DFT results

1. InGa2Sb3 (Imm2, orthorhombic): GGA-PBE V/N 32.1 Å^3/atom
2. MnNi4 (I4/mmm), (110) surface, 5.1 Å film: vdW-DF (remark: doubtful) work function 4.52 eV
3. Ga2Al2NAsP2 (Cm): PBE0@PBE calculated VBM–CBM gap 2.33 eV
4. InAlPSb (R3m), (11-20) surface, 8.5 Å film: revPBE valence band maximum below the vacuum level 4.84 eV
5. Ir2PtPdSi4 (Pm, monoclinic), neutral Pd self-interstitial (Pd_i), supercell of 32 atoms: GGA-PBEsol DOS within ~0.4 eV of E_F 0.191 states/eV per atom
6. demicheleite-(I) (BiSI): HSE06@PBE calculated VBM–CBM gap 2.62 eV; vs experiment: optical gap = 1.58 eV (light polarised E perpendicular to c)
7. CoNiSi4 (R-3m, rhombohedral), As on the Si site (As_Si) (10-fold site), 1 in every 16 substituted: RPBE DOS within ~0.4 eV of E_F 0.226 states/eV per atom
8. KNaSe (F-43m, cubic), As on the Se site (As_Se), 1 in every 8 substituted: r2SCAN+D3(BJ) total spin magnetic moment of the cell 1 Bohr magnetons, largest on-site spin moment 0.552 Bohr magnetons